compound & symmetry & theory & remark & result \\
\hline
TbTeI & Pmmn, no. 59 & HSE06 & 4f levels left out & calculated min. direct gap 2.03 eV; bandgap calculated with spin–orbit coupling (SOC) 1.75 eV; calculated min. direct gap (incl. SOC) 1.78 eV \\
CsTl$_{2}$MoCl$_{8}$ & P2/m, no. 10 & r²SCAN+U+rVV10 & - & calculated min. direct gap 0.37 eV; bandgap calculated with spin–orbit coupling (SOC) 0.26 eV \\
CuNiSbSe$_{3}$ & P2$_{1}$2$_{1}$2$_{1}$, no. 19 & HSE06 & - & calculated min. direct gap 1.16 eV; bandgap calculated with spin–orbit coupling (SOC) 1.08 eV; calculated min. direct gap (incl. SOC) 1.11 eV \\
BaSrZnSe$_{3}$ & Pnma, no. 62 & r²SCAN+rVV10 & - & calculated min. direct gap 2.24 eV \\
BaAgScSe$_{3}$ & Cmcm, no. 63 & HSE06 & - & calculated min. direct gap 1.99 eV; bandgap calculated with spin–orbit coupling (SOC) 1.62 eV \\
HoYAc$_{2}$O$_{6}$ & P2$_{1}$/c, no. 14 & HSE06 & 4f levels left out & calculated min. direct gap 5.95 eV; bandgap calculated with spin–orbit coupling (SOC) 5.78 eV; calculated min. direct gap (incl. SOC) 5.90 eV \\
LiLa$_{4}$CuO$_{8}$ & Cmmm, no. 65 & HSE06 & - & calculated min. direct gap 2.77 eV; bandgap calculated with spin–orbit coupling (SOC) 2.64 eV \\
Na2SeS & P-6m2 & r2SCAN & - & calculated min. direct gap 1.13 eV \\
CuMnInSe$_{3}$ & Cm, no. 8 & HSE06 & - & calculated min. direct gap 1.32 eV \\
CsRb2UF6 & R3 & r²SCAN+U & - & calculated min. direct gap 0.75 eV; bandgap calculated with spin–orbit coupling (SOC) 0.51 eV \\
ZnBeS$_{2}$ & P3m1, no. 156 & HSE06 & - & calculated min. direct gap 4.45 eV; bandgap calculated with spin–orbit coupling (SOC) 4.20 eV \\
Cs$_{4}$TlNp$_{3}$O$_{12}$ & Im$\bar{3}$m, no. 229 & HSE06 & - & calculated min. direct gap 2.59 eV \\
CaPO$_{3}$F·2H$_{2}$O & P$\bar{1}$, no. 2 & HSE06 & - & calculated min. direct gap 7.27 eV; bandgap calculated with spin–orbit coupling (SOC) 7.20 eV \\
rubidium potassium indium iodide (RbK3In2I6) & C2/m & r²SCAN+rVV10 & - & calculated min. direct gap 3.08 eV; bandgap calculated with spin–orbit coupling (SOC) 2.98 eV \\
Tl(BF$_{4}$)F & P$\bar{1}$, no. 2 & HSE06 & - & calculated min. direct gap 4.09 eV; bandgap calculated with spin–orbit coupling (SOC) 4.02 eV; calculated min. direct gap (incl. SOC) 4.10 eV \\
K2AcBiS4 & P2/m & r²SCAN+rVV10 & - & calculated min. direct gap 2.48 eV; bandgap calculated with spin–orbit coupling (SOC) 1.88 eV \\